DFT results

With r²SCAN+rVV10, we obtain for PbCa2SrS4 (Imma) an electron effective mass along the a axis of 0.36 m₀, a m_e* along b of 0.39 m₀ and an effective electron mass in the c direction of 1.4 m₀.
With DFT-r2SCAN, we obtain for CsBrF4 (C2/c) a m_e* at 3° from the (100) plane normal of 3.9 m₀, an electron effective mass at 3° from the c axis of 16 m₀ and a m_e* along b of 17 m₀.
Calculations on 4H-MnBaO2 with r²SCAN+U yield a m_e* along b of 0.72 m₀, an electron effective mass along the a axis of 0.73 m₀ and an effective electron mass in the c direction of 0.79 m₀.
With r²SCAN+rVV10, we obtain for NaBaP (P-62m) an electron eff. mass (ab plane) of 0.76 m₀ and an effective electron mass in the c direction of 0.24 m₀.
With r²SCAN+rVV10, we obtain for VOF3 (vanadyl trifluoride) (Cm) an electron effective mass at 11° from the a axis of 17 m₀ and a m_e* along b of 45 m₀.
With r²SCAN+rVV10, we obtain for KAgB2Br8 (R-3) an electron eff. mass (ab plane) of 0.43 m₀ and an effective electron mass in the c direction of 0.80 m₀.
With r²SCAN+rVV10, we obtain for C18H8O2S2 (P21/c) a m_e* at 21° from the (100) plane normal of 0.56 m₀, an electron effective mass m_e* at 3° to [10−1] of 2.1 m₀ and a m_e* along b of 8.5 m₀.
Calculations on Na3Ce2ZrSe6 (C2/m) with r²SCAN+rVV10 yield an electron effective mass m_e* at 6° to [10−1] of 0.59 m₀, a m_e* along b of 0.90 m₀ and an electron effective mass m_e* at 6° to [101] of 0.96 m₀.
With r²SCAN+rVV10, we obtain for C20H16N2O2 (P-1) an electron effective mass m_e* at 6° to [1−11] of 2.0 m₀, a m_e* at 17° from the (100) plane normal of 7.3 m₀ and an electron effective mass m_e* at 8° to [011] of 13 m₀.
Calculations on HfMgLa2O6 (R-3) with DFT-r2SCAN yield an electron eff. mass (ab plane) of 4.8 m₀ and an effective electron mass in the c direction of 2.9 m₀.
Calculations on HfGa2BaCl8 (P2/m) with r²SCAN+rVV10 yield a m_e* along b of 1.6 m₀, an electron effective mass m_e* at 2° to [101] of 2.4 m₀ and an electron effective mass m_e* at 15° to [10−1] of 4.1 m₀.
Calculations on SrCoF6 (R-3) with r²SCAN+U yield an electron eff. mass (ab plane) of 9.9 m₀ and an effective electron mass in the c direction of 11 m₀.